Computed values

Within CHGNet 0.3.0 (machine-learned potential), Ba1 O6 Sr1 Zr2 [#123] is found to have a volume per atom of 15.1 Å3/atom. Bi2 Ga2 In1 Sb1 [#156] ((0001) in-plane biaxial strain of -0.75%) was studied in r²SCAN, where its volume per atom equals 32.8 Å3/atom. P2 Zn3 [#224] (pressurized to 8 GPa) was studied in r²SCAN, where its electronic density of states near the Fermi level (within about 0.2 eV) equals 0.081 states/eV per atom. Within r²SCANh, half-Heusler HfCoBi is found to have a theoretical lowest direct bandgap of 2.285 eV. B1 Li1 S2 [#160] (pressurized to 2 GPa) was studied in AM05, where its volume per atom equals 14.6 Å3/atom. Cu2 Nb1 S6 Ta1 [#26] was studied in PBE, where its CBM effective mass equals 1.06 m_0. InAl4P5 [R3m] (+1% uniaxial strain along [0001]) was studied in PBE, where its hole eff. mass (directional harmonic avg.) equals 0.382 m_0. S1 Se1 Zn2 [#115] ((110) in-plane biaxial strain of +2.4%) was studied in PBEsol+U (remark: without LO-TO splitting), where its ω_max(Γ) equals 282 cm⁻¹. Within PBEsol, C1 Si1 [#187] is found to have an electronic density of states near the Fermi level (within about 0.2 eV) of 0.281 states/eV per atom and an average Fermi velocity of 10.87 10⁵ m/s. Ga2 In1 N3 [#164] was studied in PET-MAD-S 1.6 (machine-learned potential), where its formation energy per atom equals -0.06 eV atom⁻¹. Pt1 Te4 V1 [#10] was studied in PBE, where its total magnetic moment per atom equals 0.27 μB per atom. Within r²SCAN, Ni1 O8 Ta2 Zn2 [#15] is found to have a theoretical gap between occupied and unoccupied bands at the sampled k-points (may overestimate the band gap, reported as 0 below 0.1 eV) of 2.70 eV. N2 O1 Zr2 [#1] (uniaxial strain ∥ [001]: -3%) was studied in PBE, where its theoretical lowest direct bandgap equals 1.889 eV. Within PBE0@PBE, GaAl2Sb3 [P3m1] is found to have a theoretical lowest direct bandgap of 1.555 eV. A 2D sheet of Bi1 Mn1 S4 Sb1 was studied in PBE, where its maximum site-projected spin moment equals 4.288 μB. Within PBE, Mo1 Nb1 O8 Ti2 [#12] ((010) in-plane biaxial strain of -2%) is found to have an electronic density of states near the Fermi level (within about 0.4 eV) of 0.398 states/eV per atom, a spin polarization near the Fermi level of 25.51 % and a maximum site-projected spin moment of 1.372 μB. Within PET-MAD-S 1.6 (machine-learned potential), CuAu-ordered AlGaAs2 is found to have a volume per atom of 22.9 Å3/atom. Co1 Ni11 P7 Y2 [#6] was studied in PBE, where its total magnetic moment per atom equals 0.00 μB per atom. C3 Ge1 Sn4 [#215] was studied in r²SCAN, where its formation energy per atom equals 0.76 eV atom⁻¹. NbWTi2O8 [P2/m] (-1% biaxial strain in the (010) plane) was studied in RPBE, where its electronic density of states near the Fermi level (within about 0.4 eV) equals 0.512 states/eV per atom. Within r²SCAN, spinel CuCrTiS4 [#74] ((100) in-plane biaxial strain of +1%) is found to have a volume per atom of 17.7 Å3/atom. Hf2Ti3SiCN3 [Imm2] (at 1.5 GPa) was studied in PBEsol, where its longest C–X distance (X = first-shell neighbor) equals 2.256 Å and its ΔV/V_0 equals -1.005 %. CdZn3Te4 [Amm2] (+2.4% uniaxial strain along [001], other dimensions held) was studied in HSE06@PBE, where its theoretical lowest direct bandgap equals 1.493 eV. In experiments on Rh3 W1 (P63/mmc), a = 5.453, c = 4.35 Å (MgCd3 type, ordered by annealing at 1200 C, X-ray diffraction). Rh3 W1 [#194] was studied in PBEsol, where its volumetric mass density equals 14.75 g/cm^3, its average nearest-neighbor distance ⟨d_NN⟩ equals 2.674 Å, its a-axis lattice constant equals 5.440 Å, its unit-cell parameter c equals 4.329 Å and its average distance from the Rh site to its 12 nearest neighbors equals 2.697 Å. Cd1 Ga4 O8 Zn1 [#216] (pressurized to 10 GPa) was studied in HSE06@PBE, where its theoretical lowest direct bandgap equals 3.945 eV. Within LDA, O6 Sn1 Sr2 Ti1 [#87] (+1.5% [001] uniaxial strain, lateral dimensions fixed) is found to have an E_strained − E_unstrained of 2.824 meV per atom and a σ (uniaxial, tension positive) of 4.794 GPa. Within PBE, hexagonal delafossite ScCuO2 (remark: without LO-TO splitting) is found to have an ω_max(Γ) of 716 cm⁻¹. Bi3 In1 Te3 [#160] ((0001) in-plane biaxial strain of +1%) was studied in PBE+D3(BJ), where its lattice strain perpendicular to the (0001) planes equals -1.152 %. Co1 Mn1 O6 Sr2 [#123] ((100) in-plane biaxial strain of -0.8%) was studied in MACE-MPA-0 (machine-learned potential), where its volume per atom equals 11.6 Å3/atom. Within PET-OMAD-S (machine-learned potential), Al1 H6 Li1 Na2 [#225] (uniaxial strain ∥ [110]: +2%) is found to have a volume per atom of 9.8 Å3/atom. Ag1 Br4 Cu1 Rb1 [#131] was studied in r²SCAN, where its formation energy per atom equals -0.87 eV atom⁻¹. Within LDA, GeSiO4 [P63mc] is found to have a theoretical lowest direct bandgap of 4.274 eV.